When La_Sr in Sr3Ni4Sb4 in I-42m, No. 121 (1 in every 9 substituted) is calculated with optB88-vdW, the DOS within ~0.4 eV of EF is 0.703 states/eV per atom.

We ran rMS-RPBEl on Mg12PtIn3 in P4/mmm, No. 123 and found that its DOS within ~0.4 eV of EF is 0.411 states/eV per atom.

When neutral V_C (site 5 of 7) in Hf4Zr3C7 in R3m, No. 160 (supercell size: 42 atoms) is calculated with GGA-PBEsol, the DOS within ~0.4 eV of EF is 0.171 states/eV per atom.

When neutral V_Ca (next to 6 Ca, 2 Sn and 6 Zn) in Ca6Zn5Sn in Immm, No. 71 (supercell size: 24 atoms) is calculated with r²SCAN, the DOS within ~0.4 eV of EF is 0.552 states/eV per atom.

When Au_Pd (4-fold site) in Ca2MgPd3As4 in P-4m2, No. 115 (1 in every 12 substituted) is calculated with GGA-PBEsol, the DOS within ~0.4 eV of EF is 0.357 states/eV per atom.

When Na_Ti (3-fold site) in Ti3AlC2 MAX phase (1 in every 24 substituted) is calculated with HISS, the DOS within ~0.4 eV of EF is 0.261 states/eV per atom.

We ran HSE on neutral Co_Ir in Fe4IrCoSi2 in P-4m2, No. 115 (supercell size: 32 atoms) and found that its DOS within ~0.4 eV of EF is 0.276 states/eV per atom, its electron spin polarization in an energy window around EF is 2.74 %, its net magnetic moment of the simulation cell (spin only) is 48.07 μ_B and its maximum spin magnetic moment on a single atom is 3.169 μ_B.

When Sr_In in rock-salt InTe (1 in every 16 substituted) is calculated with GGA-PBEsol, the DOS within ~0.4 eV of EF is 0.441 states/eV per atom.

When Rb2KPdF6 in I4/m, No. 87 is calculated with GGA-PBEsol, the DOS within ~0.4 eV of EF is 0.303 states/eV per atom.

When Zn_Cu in ZrRh2Cu in P4/mmm, No. 123 (1 in every 8 substituted) is calculated with r²SCAN (remark: doubtful), the DOS within ~0.4 eV of EF is 0.717 states/eV per atom.

When Pt_Au (9-fold site) in BaAu3Si in I4mm, No. 107 (1 in every 15 substituted) is calculated with optB88-vdW, the DOS within ~0.4 eV of EF is 0.413 states/eV per atom.

We ran HSE on Pt_Co in CoAl11 in P-3m1, No. 164 (1 in every 4 substituted) and found that its DOS within ~0.4 eV of EF is 0.341 states/eV per atom, its electron spin polarization in an energy window around EF is -0.25 % and its maximum spin magnetic moment on a single atom is 1.465 μ_B.

When neutral V_O (site 1 of 3) in CaRuPb2O6 in P21/c, No. 14 (supercell size: 40 atoms) is calculated with N12, the DOS within ~0.4 eV of EF is 0.383 states/eV per atom, the electron spin polarization in an energy window around EF is 8.87 %, the net magnetic moment of the simulation cell (spin only) is 8.335 μ_B and the maximum spin magnetic moment on a single atom is 1.390 μ_B.

We ran GGA-PBEsol on Ba3Ge2Si2 in Immm, No. 71 and found that its DOS within ~0.4 eV of EF is 0.561 states/eV per atom.

We ran GGA-PBEsol on In substituting for Si (next to 1 Ge, 4 Mo, 4 Si and 1 W) in WMoGeSi3 in P4mm (under +0.75% of biaxial strain in the (001) plane, 8.33% In) and found that its DOS within ~0.4 eV of EF is 0.229 states/eV per atom.

We ran GGA-PBEsol on neutral Co_Fe in FeCo2Ga in P4/mmm, No. 123 (supercell size: 32 atoms) and found that its DOS within ~0.4 eV of EF is 0.694 states/eV per atom, its electron spin polarization in an energy window around EF is -23.75 %, its net magnetic moment of the simulation cell (spin only) is 37.81 μ_B and its maximum spin magnetic moment on a single atom is 2.747 μ_B.

We ran HSE on Hf_Zr in Zr4FeCo in I422, No. 97 (1 in every 16 substituted) and found that its DOS within ~0.4 eV of EF is 0.619 states/eV per atom.

When Hg substituting for Al (next to 12 Al) in AgCu2Al4 in R-3m (1 in 16) is calculated with mBEEF, the DOS within ~0.4 eV of EF is 0.264 states/eV per atom.

When Zr_Lu in LuPtAl in Pnma, No. 62 (1 in every 8 substituted) is calculated with HSE, the DOS within ~0.4 eV of EF is 0.378 states/eV per atom.

When Ta substituting for Zr (12-fold site) in Zr6SiSb2 in P31m (1 in 18) is calculated with SCAN+rVV10, the DOS within ~0.4 eV of EF is 0.684 states/eV per atom.

When TaMo3Ru10Co2 in I4/mmm is calculated with BEEF-vdW, the DOS within ~0.4 eV of EF is 1.023 states/eV per atom.

When neutral V_Zr in ZrNb3C3 in R3m, No. 160 (supercell size: 28 atoms) is calculated with r²SCAN, the DOS within ~0.4 eV of EF is 0.503 states/eV per atom.

When CaYAuGe in F-43m, No. 216 is calculated with HSE, the DOS within ~0.4 eV of EF is 0.268 states/eV per atom.

When RuRhCoAl3 in P3m1, No. 156 is calculated with HISS, the DOS within ~0.4 eV of EF is 0.164 states/eV per atom.

When CeNiAs in P-6m2, No. 187 is calculated with r²SCAN, the DOS within ~0.4 eV of EF is 1.250 states/eV per atom, the electron spin polarization in an energy window around EF is 73.30 % and the maximum spin magnetic moment on a single atom is 0.881 μ_B.

When WPt3 in I4/mmm is calculated with LDA (VWN), the DOS within ~0.4 eV of EF is 0.678 states/eV per atom.

When Ca2MnPd9 in P4/mmm, No. 123 is calculated with GGA-PBEsol, the DOS within ~0.4 eV of EF is 0.824 states/eV per atom, the electron spin polarization in an energy window around EF is -0.24 % and the maximum spin magnetic moment on a single atom is 3.864 μ_B.

We ran r²SCAN on In substituting for Si in A15 Mo3Si in Pm-3n (1 in 8) and found that its DOS within ~0.4 eV of EF is 0.470 states/eV per atom.

When Ca6MgGa in I4/mmm, No. 139 is calculated with BEEF-vdW, the DOS within ~0.4 eV of EF is 0.897 states/eV per atom.

When a neutral C vacancy (next to 3 Nb and 3 V) in Nb4VC2N3 in P3m1 (40-atom cell) is calculated with HSE, the DOS within ~0.4 eV of EF is 0.338 states/eV per atom.

When Zr_La (next to 7 Ga) in La4RhGa3 in Pmm2, No. 25 (1 in every 16 substituted) is calculated with GGA-PBEsol, the DOS within ~0.4 eV of EF is 0.945 states/eV per atom.

When Y2Zn5Si in P21/m, No. 11 is calculated with HSEsol, the DOS within ~0.4 eV of EF is 0.287 states/eV per atom.